CuF4Na2 in P2_1/c, (10-1) surface; r²SCAN+U+rVV10; γ_surf 0.53 J m⁻²
AsTeSe4 in C2/m; r²SCAN+D4; exfoliation energy per unit area 19.3 meV/Å²; exfoliation energy E_exf (dispersion term omitted) 6.91 meV/Å²
Al15C8Ta in P3m1; r²SCANh; cell volume per atom 13.2 Å^3/atom
ZnAlAsSe in R3m, (11-20) surface; the study of adsorption in HSE06+D4 (starting from r²SCAN's structures); adsorption energy of oxygen from HSE06 with the D4 dispersion correction 0.21 eV; adsorption energy of sulfur from HSE06 with the D4 dispersion correction -0.20 eV; E_ads(O) − E_ads(S) (HSE06+D4) 0.407 eV
B3Ni5 in I4/mcm, (114) surface, non-spin-polarized; r2SCAN meta-GGA; γ_surf 2.31 J m⁻²
AlN2Y in Pna2_1, (100) surface; G₀W₀@r²SCAN, with the vacuum from r²SCAN; G0W0 electron affinity of the most stable surface 0.65 eV; IP (G0W0, most stable surface) 4.53 eV
PdScZn in Cmcm, (130) surface; r2SCAN meta-GGA; work function 3.77 eV
AgCu2Pd2Y in Imm2, (010) surface; r2SCAN meta-GGA; work function 3.89 eV
Li2CdSiS4 in Pmn21; r2SCAN meta-GGA; net magnetic moment μ 0.00 μ_B/atom
Fe2HgO4 in Fd-3m; r²SCAN+U+rVV10; net magnetic moment μ 0.00 μ_B/atom
F3KO4TeW in P2_1/c, non-spin-polarized; r2SCAN meta-GGA; cell volume per atom 15.3 Å^3/atom
I3LiMn in C2/m; HSE06 hybrid DFT; theoretical bandgap energy 4.20 eV
Ag2CdS3SeSi in Cm; r2SCAN meta-GGA; crystallographic density D_x 4.79 g/cm^3; decomposition energy (negative if stable) 25 meV per atom; E_coh per atom 3.38 eV/atom
CaIn5Pd in P4/mmm; r2SCAN meta-GGA; net magnetic moment μ 0.00 μ_B/atom
CaSb2Zn2 in P-3m1, (10-12) surface; r2SCAN meta-GGA; γ_surf 0.48 J m⁻²
Ca2OTe in P4/nmm; TDDFT on the F centre (PBE0, in an embedded cluster); mean F-center absorption energy (TDDFT) 2.42 eV; TD-DFT energy of the lowest component of the F-centre absorption band 2.31 eV; splitting of the F-center band components at the TD-DFT level 0.32 eV